Crystal & Space group & Case & Functional & Remark & Result \\
\hline
NaLuTi$_{2}$O$_{6}$ & Pmc2$_{1}$ & (100) facet & DFT (r2SCAN) & - & γ$_{surf}$ 1.05 J/m^2 \\
Sc6MnSb2 & P-62m & (10-10) surface & DFT (r2SCAN) & - & electron work function 3.41 eV \\
Hf$_{3}$GeO$_{8}$ & I$\bar{4}$2m & - & hybrid DFT (HSE06) & - & theoretical E$_{g}$^dir 6.57 eV; theoretical band-gap energy (incl. SOC) 6.36 eV; ρ 9.44 g/cm^3; energy relative to competing phases 16 meV per atom \\
rock-salt ScAs & Fm$\bar{3}$m & - & DFT (PBEsol) & - & G 58 GPa; Young's modulus E 143 GPa \\
HgCd$_{2}$O$_{3}$ & R$\bar{3}$m & N substitutional on O (NO) & the study of a defect (r2SCAN, against HSE06's band edges) & - & formation energy of the defect with the Fermi level at mid-gap, under growth conditions that favour it 4.14 eV; mid-gap defect formation energy minimised over sites and allowed chemical potentials 4.14 eV \\
CaV4O8 & C2/m & - & r2SCAN+U & the magnetic order is undecided & magnetic moment per atom 0.46 Bohr magnetons per atom \\
MnPd2Cd & I4/mmm & - & DFT (r2SCAN) & - & magnetic moment per atom 0.00 Bohr magnetons per atom \\
Nb3Ni2Si & Fd-3m & - & DFT (PBEsol) & - & magnetic moment per atom 0.00 Bohr magnetons per atom \\
Mg$_{4}$Ir$_{7}$Ge$_{6}$ & Im$\bar{3}$m & - & DFT (r2SCAN) & - & ρ 11.77 g/cm^3; energy relative to competing phases -23 meV per atom; E$_{coh}$ 5.18 eV/atom; N(E$_{F}$) 0.40 per eV per atom \\
chalcopyrite Ga$_{0.5}$Al$_{0.5}$As & - & (101) facet & DFT (r2SCAN) & - & γ$_{surf}$ 1.05 J/m^2 \\
Hf$_{3}$SiC & Cmcm & - & DFT (PBEsol) & - & E$_{form}$ -0.85 eV/atom \\
B1 ZrC & - & (100) facet & DFT (r2SCAN) & - & O adsorption energy (r2SCAN) -0.30 eV; N adsorption energy (r2SCAN) -0.46 eV; E$_{ads}$(N) − E$_{ads}$(O) (r2SCAN) -0.153 eV \\
HfSiO4 & I41/amd & neutral O vacancy, O-rich & hybrid DFT (HSE06) & - & defect formation enthalpy ΔH$_{f}$ 5.96 eV \\
Ba$_{4}$Ti$_{3}$O$_{10}$ & Fmm2 & - & DD-r2SCANH with spin-orbit coupling & - & offset of the lowest direct gap above the band gap computed with DD-r²SCANH 0.19 eV \\
InTaS$_{2}$ & P$\bar{6}$m2 & - & r2SCAN+rVV10 & - & bulk elastic modulus 63 GPa \\
Zn$_{3}$BeSe$_{4}$ & I$\bar{4}$2m & - & r2SCAN+rVV10 & - & shallow-donor binding energy in the hydrogenic effective-mass approximation 28.9 meV; effective donor Bohr radius a$_{D}$ 27.8 Å; static relative permittivity ε$_{r}$ screening a point charge 8.9 \\